Formula & Space group & System & Functional & Remark & Result \\
\hline
orthorhombic Ti$_4$C$_3$O & Cmmm, #65 & V$_{C}^{×}$ center (site 1 of 2), simulation box of 32 atoms & r²SCAN & - & density of states within about 0.4 eV of the Fermi level 0.341 states/eV per atom \\
monoclinic Hf$_3$PtS$_8$ & P2/m, #10 & nanosheet, 1 ML & rVV10 & - & cleavage energy 0.37 J/m2 \\
monoclinic Ga$_6$PAs$_2$Sb$_3$ & Cm, #8 & Sb$_{i}^{×}$ center, simulation box of 36 atoms & HSE & - & calculated widest gap near the Fermi level 0.447 eV; calculated gap between filled and empty levels 0.000 eV \\
monoclinic Ca$_2$ZnGa$_6$ & C2/m, #12 & (110) facet, film thickness 5.0 Å & WC & - & work function 2.43 eV \\
Ge2Si5C & Cm & (010) surface, 3.7 Å film & HSE & - & ionization energy 5.01 eV \\
MoSi2-type Ti2Pd & I4/mmm & V substituting for Pd, 1 in 9 & GAM & - & density of states within about 0.4 eV of the Fermi level 0.925 states/eV per atom; spin polarisation near the Fermi level -8.82 %; net spin moment of the cell 3.366 μB; largest spin moment on one atom 1.987 μB \\
rhombohedral LiAgPbMnCl$_6$ & R3, #146 & - & HSE & - & net magnetic moment 0.50 μB/atom \\
trigonal GaAlTeSe & P3m1, #156 & Se$_{Ga}^{×}$ center (next to 1 Al and 3 Te), vs. pure elements, 48 atoms/cell & HSE06+D3(BJ) & doubtful: it includes the strain energy of another functional's geometry & formation energy 1.86 eV \\
orthorhombic K$_2$PdF$_3$Cl & Amm2, #38 & Cl$_{Pd}^{×}$ center, vs. pure elements, 28 atoms/cell & SevenNet-l3i5 (machine-learned potential) & - & formation energy 1.81 eV \\
orthorhombic GaSBr & Pmn2$_1$, #31 & nanosheet, 3-layer stack & MACE-MPA-0+D3(BJ) (machine-learned potential) & - & cleavage energy 0.27 J/m2 \\
orthorhombic ZrAu$_3$ & Pmmn, #59 & (100) facet, film thickness 7.2 Å & HISS+SOC & - & work function 4.65 eV \\
Sc3As2Te & I4/mmm & neutral Te-on-As antisite, 30-atom cell, from the pure elements & r²SCAN & - & formation energy 0.39 eV \\
monoclinic PtTa$_2$Se$_6$ & C2/m, #12 & nanosheet, 1 ML & r2SCAN+D3(BJ) & - & density of states within about 0.2 eV of the Fermi level 0.152 states/eV per atom \\
cubic mercury difluoride (HgF$_2$) & Fm-3m, #225 & (110) facet, film thickness 9.8 Å & BEEF-vdW & - & ionization energy 7.63 eV \\
NiSnSb & R-3m & Pb substituting for Sb, 1 in 8 & DFT-LDA & - & density of states within about 0.4 eV of the Fermi level 0.523 states/eV per atom \\
tetragonal Hf$_5$ZrCo$_4$ & P4/mmm, #123 & Mn$_{Co}$ center (14-fold site), 1/16 substitution & GGA-PBEsol & - & lattice constant a 3.139 Å; lattice constant c 16.59 Å; mean distance from the doped site to its 14 nearest neighbours 2.877 Å; change in volume per atom -0.190 % \\